First-principles data

| Formula | Symmetry | Method | Result |
|---|---|---|---|
| EuMg2NbN4 (europium magnesium niobium nitride) | #42 | r2SCAN meta-GGA | ρ 5.42 g/cm^3; energy relative to competing phases 101 meV per atom; atomisation energy per atom 5.00 eV atom⁻¹ |
| NaBa2RhO6 (sodium barium rhodium oxide) | #225 | DFT (PBEsol) | ρ 6.01 g/cm^3; density of states at the Fermi level 0.61 per eV per atom |
| LiCr2F6 | P42nm | a study of an altermagnet's splitting in HSE06 (with r2SCAN+U's k-mesh correction) | average altermagnetic spin splitting (HSE06) 0.008 eV |
| Fe2IrSi (iron iridium silicide) | #166 | r2SCAN meta-GGA | average volume per atom 12.2 A^3/atom |
| Li3MgIr2Sb2 (lithium magnesium iridium antimonide) | #122 | DFT (PBE) | ρ 8.72 g/cm^3; energy relative to competing phases 67 meV per atom; atomisation energy per atom 3.72 eV atom⁻¹; density of states at the Fermi level 0.47 per eV per atom |
| PtAl3 | Cmcm | r2SCAN meta-GGA | magnetic moment per atom 0.00 μB per atom |
| FeCo2Ir2 intermetallic | #194 | r2SCAN with spin-orbit coupling, self-consistent | self-consistent r2SCAN magnetocrystalline anisotropy constant K 3.28 MJ/m³; MCA energy per magnetic atom calculated self-consistently with r²SCAN 0.431 meV |
| Na4CrH5 (sodium chromium hydride) | #129 | r2SCAN meta-GGA | E_form -0.10 eV atom⁻¹ |